Simulation summary

At the LDA+U level, RbUO3 [Pm-3m] (remark: doubtful) shows a lowest optical phonon frequency at Γ (imaginary shown as negative) of 103.8 cm⁻¹.

At the GGA-PBEsol level, CdHgSSe [P3m1, trigonal] ((0001)-plane biaxial strain: -0.8%) (remark: without LO-TO splitting) shows a highest phonon wavenumber at q = 0 (without LO–TO splitting) of 254 cm⁻¹.

According to GGA-PBEsol, CrPd4Au3 [I4/mmm, tetragonal] (ISPIN = 1) has a theoretical bandgap of 0.0 eV.

According to rMS-RPBEl, Ga (gallium) [Pm-3n, cubic] (remark: doubtful: differences from other cells or methods may come from unequal k-meshes, smearings or other settings) has a D(E) averaged from about 0.2 eV below to about 0.2 eV above E_F of 0.370 states/eV per atom.